| Crystal | Space group | Functional | Result | expt. |
|---|---|---|---|---|
| Tl₄SrV₂O₈ | Pnnm, no. 58 | r2SCAN+rVV10 | atomic volume 18.0 Å³/atom | - |
| Rb2ZnSn | Cmcm | HSE06 | formation energy per atom -0.18 eV per atom | - |
| LuBN | Cmcm, no. 63 | GGA-PBE | net spin moment 0.00 Bohr magnetons per atom | - |
| TiS | P63/mmc | HSE06 | computed band gap 0.00 eV | - |
| spinel CuZr₂S₄ | - | r²SCAN | atomic volume 20.1 Å³/atom | - |
| Tb₂Mg₃Si₃O₁₂ | Iba2, no. 45 | r²SCAN | formation energy per atom -3.31 eV per atom | - |
| Na₂Ti₂As₂O | I4/mmm, no. 139 | r2SCAN+rVV10 | mass density 4.11 g cm⁻³; energy relative to competing phases -31 meV per atom; cohesive energy per atom 4.46 eV per atom | - |
| LiLa4CuO8 | Cmmm | HSE06 | formation energy per atom -2.84 eV per atom | - |
| CsHBr₂ | Cmce, no. 64 | HSE06 | computed minimum direct band gap 5.85 eV | - |
| TaSb | P-6m2 | PBEsol, fully quasi-harmonic | full-QHA α_V/3 at 300 K (PBEsol) 6.9 ppm/°C | - |
| YCu₂Si₂ | I4/mmm, no. 139 | r2SCAN, from the optical spectrum | Drude plasma energy ħω_p 5.07 eV | - |
| molybdomenite (PbSeO₃) | - | HSE06 | computed band gap 4.12 eV | band gap 3.17 eV |
| Pb₂MgMoO₆ | Pmn2₁, no. 31 | r²SCAN | mass density 8.02 g cm⁻³; energy relative to competing phases 40 meV per atom; cohesive energy per atom 4.99 eV per atom | - |
| SrLaOs₂N₄ | P4/mmm, no. 123 | GGA-PBEsol | resistivity of a square wire of width 8 nm at 300 K 9.6 micro-ohm cm | - |
| CdGaCl₅ | I4̄, no. 82 | r2SCAN+rVV10 | net spin moment 0.00 Bohr magnetons per atom | - |
| Cs3Ge2Cl7 | I4/mmm | r2SCAN+rVV10 | net spin moment 0.00 Bohr magnetons per atom | - |